Simulation summary

Ag₆AsPS₈ (space group Pm) / HSE06 / energy of mixing from Ag3PS4 and Ag3AsS4 in the Pmn21 structure 0.762 meV/atom